Computed values

PBEsol on rescaled r2SCAN geometries run on Cu (space group Fm-3m), freestanding 0.76 nm (110) film, 6 atomic planes, ordered array of 5.5 Cl adatoms per nm² on the upper surface finished: N(EF) per atom of the conductor = 0.327 states/(eV atom)
r2SCAN meta-GGA run on CoSi (space group P213), free-standing 0.88 nm thick (100) film, 16 atomic layers, both faces Co/Si-terminated and cut 0.87 Å above the next Co/Si layer (remark: magnetic here, unlike the bulk, perhaps spuriously; functionals differ widely on its moments) finished: density of states at the Fermi level = 0.223 states/(eV atom)
PBEsol on rescaled r2SCAN geometries run on Al2Cu (space group I4/mcm), freestanding 0.75 nm (101) film, 12 atomic layers, Al termination top and bottom, bulk-truncated d12(Al–Cu) = 0.34 Å, ordered H adatoms (4.3 nm⁻²) on the top face only finished: N(EF) per atom of the conductor = 0.379 states/(eV atom)
LDA on PBEsol geometries run on W2N (space group I41/amd), randomly placed O atoms on N sites, 12.0 per 100 lattice sites, or 36% of the N sites finished: density of states at the Fermi level = 0.56 states/(eV atom)
PBEsol on rescaled r2SCAN geometries run on Rh (space group Fm-3m), freestanding 1.76 nm (111) film, 8 atomic planes, ordered array of 8 N adatoms per nm² on the upper surface (remark: functionals differ widely on its moments) finished: N(EF) per atom of the conductor = 1.41 states/(eV atom)
r2SCAN meta-GGA run on W (space group Im-3m), freestanding 0.9 nm (110) film, 4 ML thick finished: density of states at the Fermi level = 0.626 states/(eV atom)
GGA-PBEsol run on AlCo (space group Pm-3m), free-standing [100] nanowire (d = 0.78 nm), 12 atoms per unit cell, composition Al6Co6 finished: density of states at the Fermi level = 0.654 states/(eV atom)
RPBE on rescaled r2SCAN geometries run on Au (space group Fm-3m), free-standing 1.33 nm diameter [110] nanowire, 23 atoms per repeat finished: density of states at the Fermi level = 0.292 states/(eV atom)
r2SCAN meta-GGA run on AlRu (space group Pm-3m), free-standing [110] nanowire (d = 0.8 nm), 16 atoms per unit cell, composition Al8Ru8 (remark: magnetic here, unlike the bulk, perhaps spuriously) finished: density of states at the Fermi level = 0.351 states/(eV atom)
r2SCAN meta-GGA run on Ru (space group P63/mmc), free-standing 0.61 nm diameter [10-10] nanowire, 10 atoms per repeat (remark: magnetic here, unlike the bulk, perhaps spuriously; functionals differ widely on its moments) finished: density of states at the Fermi level = 1.13 states/(eV atom)
PBEsol on rescaled r2SCAN geometries run on Al (space group Fm-3m), freestanding 0.69 nm (111) film, 3 atomic planes, ordered array of 7.3 F adatoms per nm² on the upper surface (remark: partly reconstructed from the ideal cut) finished: N(EF) per atom of the conductor = 0.461 states/(eV atom)
GGA-PBEsol run on a-Ru65O35, prepared by the melt-quenching technique (remark: not fully relaxed; a learned potential made the glass) finished: density of states at the Fermi level = 0.78 states/(eV atom)
r2SCAN meta-GGA run on NiSi (space group Pnma), freestanding 1.84 nm (010) film, 11 ML thick finished: density of states at the Fermi level = 0.348 states/(eV atom)
GGA-PBEsol run on WSi2 (space group I4/mmm), randomly placed Si vacancies, 12.2 per 100 lattice sites, or 18% of the Si sites (remark: a cell changed shape, which a film might not allow) finished: density of states at the Fermi level = 0.46 states/(eV atom)
GGA-PBEsol run on Rh2Si (space group Pnma), randomly placed Si vacancies, 6.2 per 100 lattice sites, or 19% of the Si sites (remark: the perfect host distorts too) finished: density of states at the Fermi level = 0.74 states/(eV atom)
LDA on PBEsol geometries run on NiAl (space group Pm-3m), randomly placed interstitial H atoms, 2.8 per 100 lattice sites finished: density of states at the Fermi level = 0.35 states/(eV atom)
RPBE on rescaled r2SCAN geometries run on Mo (space group Im-3m), freestanding 2.37 nm (100) film, 15 ML thick finished: density of states at the Fermi level = 0.673 states/(eV atom)
GGA-PBEsol run on a-Re2Al, prepared by the melt-quenching technique (remark: not fully relaxed; a learned potential made the glass) finished: density of states at the Fermi level = 0.64 states/(eV atom), energy above the I4/mmm crystal = 0.324 eV/atom
RPBE on rescaled r2SCAN geometries run on RhAl (space group Pm-3m), free-standing 1.33 nm diameter [111] nanowire, 54 atoms per repeat, as Al27Rh27 finished: density of states at the Fermi level = 0.541 states/(eV atom)
r2SCAN on PBEsol geometries run on Mo2N (space group I41/amd), randomly placed H atoms on N sites, 3.1 per 100 lattice sites, or 9% of the N sites (remark: the perfect host distorts too; even the perfect host changes shape in PBEsol, so it may not keep this structure) finished: density of states at the Fermi level = 0.52 states/(eV atom)
r2SCAN on PBEsol geometries run on NTa (space group Fm-3m), random vacancies on the N sublattice, defect-to-lattice-site ratio 5.8:100, corresponding to 12% of the nitrogen positions (remark: the perfect host distorts too) finished: density of states at the Fermi level = 0.31 states/(eV atom)
GGA-PBEsol run on amorphous Cu65O35, melt-quenched (remark: a learned potential made the glass) finished: density of states at the Fermi level = 0.57 states/(eV atom)
LDA on PBEsol geometries run on TiSi2 (space group Fddd), randomly placed Si atoms on Ti sites, 6.2 per 100 lattice sites, or 19% of the Ti sites (remark: many defects may have changed form on relaxing) finished: density of states at the Fermi level = 0.40 states/(eV atom)
r2SCAN on rescaled PBEsol geometries run on Co (space group Fm-3m), free-standing 0.73 nm diameter [100] nanowire, 14 atoms per repeat finished: density of states at the Fermi level = 0.923 states/(eV atom)
PBEsol + non-self-consistent spin-orbit coupling on rescaled r2SCAN geometries run on Nb (space group Im-3m), free-standing 0.63 nm diameter [110] nanowire, 8 atoms per repeat finished: density of states at the Fermi level = 0.763 states/(eV atom)
PBEsol on rescaled r2SCAN geometries run on Al3Ti (space group I4/mmm), freestanding 0.23 nm (112) film, D022 structure, 1 atomic layer finished: density of states at the Fermi level = 0.840 states/(eV atom)
GGA-PBEsol run on Ti (space group P63/mmc), randomly distributed substitutional P on Ti sites, N_defects/N_sites = 6.2/100 (remark: many defects may have changed form on relaxing; a cell changed shape, which a film might not allow) finished: density of states at the Fermi level = 1.1 states/(eV atom)
PBEsol on rescaled r2SCAN geometries run on Pd2Si (space group P-62m), free-standing 0.45 nm diameter [0001] nanowire, 4 atoms per repeat, as Pd2Si2 (remark: partly reconstructed from the ideal cut) finished: broadened density of states at the Fermi level (EF in the band gap) = 0.0023 states/(eV atom)
LDA on PBEsol geometries run on Al8Mo3 (space group C2/m), randomly distributed substitutional Al on Mo sites, defect-to-lattice-site ratio 6.1:100, corresponding to 22% of the molybdenum positions finished: density of states at the Fermi level = 0.32 states/(eV atom)
LDA on PBEsol geometries run on Al3Sc (space group Pm-3m), antisite disorder, long-range order parameter 0.49, where 1 is ordered and 0 random finished: density of states at the Fermi level = 0.57 states/(eV atom), energy per atom relative to the perfect crystal = 0.228 eV/atom
LDA on PBEsol geometries run on CoSi2 (space group Fm-3m), randomly placed B atoms on Si sites, 5.8 per 100 lattice sites, or 9% of the Si sites (remark: many defects may have changed form on relaxing) finished: density of states at the Fermi level = 0.32 states/(eV atom)
PBEsol + non-self-consistent spin-orbit coupling on rescaled r2SCAN geometries run on CW (space group P-6m2), freestanding 1.17 nm (11-20) film, 8 ML thick (remark: functionals differ widely on its moments) finished: density of states at the Fermi level = 0.344 states/(eV atom)